With GGA-PBEsol, we obtain for Cs2ZnClI3 in Immm a lowest optical phonon at the zone centre (negative if imaginary) of -100.1 cm⁻¹.

With HISS, we obtain for HfPd2Se6 in C2/m a computed band gap of 0.4 eV.

With GGA-PBEsol, we obtain for AgBiTe2 in R3m (remark: doubtful) a mean electron mass of 0.35 electron masses.

Calculations on ZrMoS4 in C2/m with r²SCAN+D3(BJ) yield a bulk modulus of 44 GPa.

Calculations on Mo6IrRh in Pm-3 with r²SCAN yield a lattice constant a of 4.961 Å, a density of 11.84 g/cm³ and a mean distance to the nearest neighbour of 2.553 Å.

With HSE12, we obtain for AuPd2CuSn2 in P3m1 (+0.5% uniaxial strain along [1-100]) a density of states within about 0.2 eV of the Fermi level of 0.229 states/eV per atom, an energy relative to the unstrained cell of 0.064 meV/atom and a uniaxial stress, positive in tension of -0.040 GPa.

With r²SCAN, we obtain for HfRh5 in Cmmm (-0.5% biaxial strain in the (001) plane) a lattice constant a of 3.849 Å, a lattice constant b of 11.68 Å, a lattice constant c of 3.888 Å, a density of 13.17 g/cm³, a mean distance to the nearest neighbour of 2.699 Å and a shortest distance from Hf to its first shell of neighbours of 2.735 Å.

With EAM (force field), we obtain for CoNi3 in I4/mmm a lowest optical phonon at the zone centre (negative if imaginary) of 205.3 cm⁻¹.

Calculations on ZrPt3Ge4 in Pm (on the lattice of ZrNi3Ge4) with r²SCAN yield a density of states within about 0.2 eV of the Fermi level of 0.360 states/eV per atom.

With DFT-LDA, we obtain for Hf2CN in Pmm2 (remark: doubtful: it includes the strain energy of another functional's geometry) an energy of formation of -1.7 eV per atom.

Calculations on Mo4SiC2P in P-6m2 with SCAN+rVV10 yield an energy of formation of -0.1 eV per atom.

Calculations on LiUFe4As4 in Cmmm with GGA-PBEsol yield an energy of formation of -0.3 eV per atom.

Calculations on ordered In0.5Ga0.5P in P3m1 with GGA-PBEsol yield a volume of 23 Å³ per atom.

Calculations on Ca2GeSe4 in Cmmm with SevenNet-l3i5 (machine-learned potential) yield a shear modulus (Hill average) of 20.74 GPa, a Young's modulus (Hill average) of 53.06 GPa, a Poisson's ratio (Hill average) of 0.279, a longitudinal speed of sound in a polycrystal of 4.142 km/s, a transverse speed of sound in a polycrystal of 2.293 km/s and an elastic Debye temperature of 249.9 K.

Calculations on MgPb3Se2Te2 in R3m (-3% biaxial strain in the (10-10) plane) with r²SCAN yield a volume of 30 Å³ per atom.

Calculations on PtPdSb4 in Fd-3m with GGA-PBEsol yield an energy of formation of -0.3 eV per atom.

Calculations on Ti3MoC3N in R3m (-2.25% biaxial strain in the (10-10) plane) with HSE yield a computed band gap of 0.0 eV.

Calculations on NiGeO3 in Cmcm with GGA-PBEsol yield a volume of 9 Å³ per atom.

With GGA-PBEsol, we obtain for cubic AgTaO3 (on the lattice of KTaO3) a hole mass (harmonic mean over directions) of 1.618 m_e, a shear modulus (Hill average) of 87.51 GPa, a Young's modulus (Hill average) of 228.7 GPa, an elastic constant C11 of 404.4 GPa and an elastic constant C12 of 93.68 GPa.

With r²SCAN, we obtain for Sr2CaLaNi8 in R3m (at 12 GPa) a change in volume of -9.742 %.

Calculations on Cs2PdNiH6 in P-3m1 with r²SCAN yield a density of 4.328 g/cm³, a mean distance to the nearest neighbour of 1.940 Å, a lattice constant a of 6.224 Å, a lattice constant c of 4.998 Å and a mean distance from the Cs site to its 18 nearest neighbours of 3.480 Å.

With PET-OMat-S (machine-learned potential), we obtain for MnCo7 in Im-3m a shear modulus (Hill average) of 45.90 GPa, a Young's modulus (Hill average) of 125.6 GPa, an elastic constant C11 of 167.6 GPa, an elastic constant C12 of 155.4 GPa, an elastic constant C44 of 125.4 GPa and a Poisson's ratio (Hill average) of 0.369.

Calculations on Mn3FeB3C in Pm (+0.8% biaxial strain in the (001) plane) with HSE (remark: doubtful: it relaxed to a cell whose proportions differ from the given one's by over 8%) yield a net moment of 1.5 μB per atom.

With DFT-LDA, we obtain for ordered Cd0.25Zn0.75S0.5Se0.5 in Pmm2 a computed smallest direct gap of 0.912 eV.

With r²SCAN+rVV10, we obtain for Zn2SnSiP4 in I-4 a volume of 21 Å³ per atom.

With HISS, we obtain for PdCo3SiGe3 in Cm (-2.4% biaxial strain in the (100) plane) a density of states within about 0.2 eV of the Fermi level of 0.209 states/eV per atom, an energy relative to the unstrained cell of 11.90 meV/atom and a mean in-plane stress, positive in tension of -6.454 GPa.

Calculations on Sc3As2Te in P-3m1 with r²SCAN yield a density of 5.144 g/cm³, a mean distance to the nearest neighbour of 2.749 Å, a lattice constant a of 3.957 Å, a lattice constant c of 9.815 Å and a mean distance from the Te site to its 6 nearest neighbours of 2.998 Å.

With r²SCAN+rVV10, we obtain for W2VSnSe8 in P3m1 a density of states within about 0.4 eV of the Fermi level of 0.425 states/eV per atom, a spin polarisation near the Fermi level of 33.98 % and a largest spin moment on one atom of 1.454 μB.

With HSE, we obtain for chalcopyrite CuBS2 (+3.38% shear strain between [110] and [001]) a mean distance to the nearest neighbour of 2.018 Å, a shortest distance from S to its first shell of neighbours of 1.923 Å and a longest distance from S to its first shell of neighbours of 1.954 Å.

Calculations on PtAg2CuIn2 in P3m1 with SevenNet-0 (machine-learned potential) yield an energy of formation of -0.1 eV per atom.

Calculations on WRuCu in I4mm with MACE-MPA-0 (machine-learned potential) yield a lowest optical phonon at the zone centre (negative if imaginary) of 106.7 cm⁻¹.

Calculations on KBe4As3 in P4/mmm with r²SCAN yield a mean electron mass of 0.40 electron masses.